Simulation summary

According to r2SCAN+rVV10, a Cl atom (bonded to Hf; accepting an H bond from O; one of 4 alike) of intact adsorbed HfCl4 on (101)-oriented α-cristobalite SiO$_{2}$ with surface concentrations of 2.4 × 10¹⁴ OSi(CH3)3/cm² and 2.4 × 10¹⁴ OH/cm² (coverage 0.61 per nm²) (remark: one of several forms of this termination) has a bond length Cl-Hf of 2.40 Å, a hydrogen-bond length from H to its acceptor (accepted from O) of 2.56 Å and a height above the adsorbate-free surface's top heavy atom of -1.3 Å.
At the DD-r2SCAN level, Cr on Si's site in 4H-SiC [P63mc] (on the quasi-cubic site of Si, net spin 2 μB at charge 0 and 3 μB at charge -1) shows a mass-weighted displacement ΔQ between the charge states (0/-1) of 0.77 amu^½ Å and a largest displacement of an atom between the charge states (0/-1) of 0.11 Å.
At the LAK on r2SCAN geometries level, an O atom (bonded to 1 In and 2 Ga; 3.98 Å from the defect) at interstitial H (charge +1; as a hydroxyl; nearest metals Ga at 2.5 Å, Ga at 2.5 Å, Ga at 2.7 Å, Ga at 3.3 Å and Ga at 3.5 Å) in amorphous In-Ga-O with In:Ga = 1:2 (remark: such values missed their lab check; a learned potential made the glass) shows a quadrupole coupling C_Q of ¹⁷O of 4.54 MHz.
At the ωB97X-D3(BJ) level, the pre-reactive complex for the oxidative addition reaction Mo(CO)5 + SiH2Cl2 → MoH(SiHCl2)(CO)5 in the gas phase (S = 0) shows an entropy at 298 K and 1 bar relative to the separated reactants of -157.3 J/(mol K), a Mo-Cl distance (additional bond between the two reactants) of 2.65 Å, a Mo-Cl Mayer bond order (additional bond between the two reactants) of 0.32 and a total Hirshfeld charge on the first reactant's atoms of -0.17 e.
According to DFT-HSE06, an As atom (bonded to 1 Al at 2.47 Å, 1 As at 2.55 Å, 1 Ga at 2.55 Å and 1 In at 2.75 Å; 2.5 Å from the defect's centre; 1.1 Å into the In0.5Ga0.5As from the interface) at an As dangling bond (backed by one Al, one Ga and one In) (charge +1; 0.9 Å into the In0.5Ga0.5As from the interface) in a stack of Al$_{2}$O$_{3}$/As-terminated In$_{0.5}$Ga$_{0.5}$As(001) (remark: one small model of the interface; the alloy is an ordered stand-in; atoms move off their sites; the defect has rebonded away from its first site) has an intrinsic-atomic-orbital (IAO) charge of As (ground state) of -0.14 e.
According to r2SCAN with half a core hole, the mean spectrum of 8 random O atoms in In-Ga-Zn oxide (amorphous, 1:3:2 metal atomic ratio) (defect-free, quenched sample 3, 1 eV broadening, energy scale calibrated to ZnO's measured peak) (remark: such values missed their lab check; a learned potential made the glass) has an onset of the O K-edge absorption (where the cross-section reaches 0.25 Mb) of 531.99 eV, a centroid of the O K-edge absorption (over 528 to 548 eV) of 538.92 eV, a peak energy of the O K-edge absorption (1st of 3 peaks) of 534.8 eV, a peak energy of the O K-edge absorption (2nd of 3 peaks) of 537.4 eV and a peak energy of the O K-edge absorption (3rd of 3 peaks) of 540.6 eV.
According to DFT-r2SCAN, an O atom (bonded to 4 In; 3.36 Å from the defect) at interstitial H (charge -1; as H on metal; nearest metals Zn at 1.7 Å, In at 2.2 Å, In at 2.2 Å, Ga at 2.9 Å and In at 3.3 Å) in low-density non-crystalline InGaZnO$_{4}$ (mass density 4.75 g/cm³) (remark: such values missed their lab check; a learned potential made the glass; usually not the lowest form at this charge; includes a lasting rearrangement of the glass) has a quadrupole coupling C_Q of ¹⁷O of 3.74 MHz and a field-gradient asymmetry η of 0.40.
At the PBE0-D3(BJ)//ωB97X-D3(BJ) level, the gas-phase dissociative ionization e⁻ + Hhfac → CF3C(O)CHC(CF2)OH⁺ + F + 2 e⁻ (parent molecule: hexafluoroacetylacetone (enol)) shows a thermochemical threshold energy at 0 K of 13.23 eV.
According to DFT-PBEsol, random substitution of copper by aluminum in copper dialuminide (CuAl$_{2}$) [I4/mcm] (2.9 per 100 lattice sites, or 9% of the Cu sites) has a typical distance from Cu to the nearest Cu of 2.42 Å, a typical distance from Cu to the nearest Al of 2.51 Å and a typical distance from Al to the nearest Al of 2.70 Å.
According to DFT-PBEsol, carbon (C) [Fd$\bar{3}$m] (in shear on (111) along [1-10], other stresses relaxed) (remark: the same calculation in r2SCAN missed its lab check) has an ideal shear strength (first peak of the true stress) of 102.1 GPa.
According to LAK on r2SCAN geometries, an O atom (neighbours In at 2.03 Å (which has 5 O), In at 2.17 Å (5 O), In at 2.36 Å (7 O), In at 2.38 Å (5 O); 1.8 Å from the defect) at an O vacancy holding one H (charge -1; as H on metal; the missing O was bonded to 3 In and 1 Zn; nearest metals In at 1.7 Å, Zn at 2.1 Å, In at 2.5 Å, In at 2.6 Å and In at 3.4 Å) in In-Ga-Zn oxide (amorphous, 5:1:3 metal atomic ratio) (remark: such values missed their lab check; a learned potential made the glass; it may ionize in a larger cell; metals trap two of the electrons, and in HSE06 such forms are almost never as stable as charge +1) has a quadrupole coupling C_Q of ¹⁷O of 2.05 MHz and a field-gradient asymmetry η of 0.67.
According to DFT-r2SCAN, substitutional Sn on the Rh site at the (111) intrinsic stacking fault in elemental rhodium (Rh) [Fm$\bar{3}$m] (remark: this method missed its lab check) has a change in the fault energy per 1% of sites (estimated for a dilute random solution) of -8.7 mJ/m².
According to ωB97M-V without VV10//ωB97X-D3(BJ), gaseous SiMe(NH2) (name: amido(methyl)silicon) has a dipole moment of 1.80 D.
At the DFT-HSE06 level, the point defect $\mathrm{Zn_{i}}$ in tetragonal perovskite barium metatitanate (remark: the perfect host is probably unstable at 0 K) shows a distance from the Zn atom to its nearest neighbour, O (charge +2) of 1.95 Å.
At the ωB97M-V//ωB97X-D3(BJ) level, the gas-phase dissociative ionization e⁻ + MnO2Cl → MnOCl⁺ (rearranged) + O + 2 e⁻ (remark: not checked against measurements; unsure, as CCSD(T) disagrees; a ground state's spin is unsure) shows a thermochemical threshold energy at 0 K of 13.00 eV.
At the RPBE on rescaled r2SCAN geometries level, a free-standing 0.59 nm thick (001) film of NbAs [I41md] (4 atomic layers, unlike faces with the top one Nb-terminated, 300 K, current along the more conductive in-plane <100> axis) (remark: not checked against measurements) shows a ballistic conductance per width of 3.56 G₀/nm, a ballistic conductance per cross-sectional area of 0.465 ×10¹⁵ S/m², a ratio to the bulk's ballistic conductance per area of 8.69, a ratio to the bulk's conductivity (at the same constant relaxation time) of 6.17 and a share of the ballistic conductance in the majority spin channel of 61 %.